Formula	Symmetry	Method	Remark	Total magnetic moment per atom [μB/atom]
S5SiTi2	No. 1	r2SCAN+rVV10	the magnetic order is undecided	0.02
thorium ditelluride (ThTe2)	No. 189	r2SCAN+rVV10	-	0.00
strontium zinc molybdenum nitride (SrZn2MoN4)	No. 40	r²SCAN	-	0.00
barium bismuth cobalt oxide (Ba2BiCoO5)	No. 46	r2SCAN+U	-	0.00
NaCl-type cadmium selenide	-	r2SCAN+rVV10	-	0.00
Na2Co2WO6	R3m	r2SCAN+U	-	0.00
Cs2GeTe4Tl	No. 5	r²SCAN	-	0.00
Ti2Si2O7	C2/c	r2SCAN+U	-	0.00
chromium telluride (Cr9Te)	No. 129	r2SCAN+rVV10	the magnetic order is undecided	0.40
CN3P	No. 5	r2SCAN+rVV10	-	0.00
BiCGaO5	No. 62	r²SCAN	-	0.00
magnesium manganese nitride (MgMnN2)	No. 82	r²SCAN	-	0.00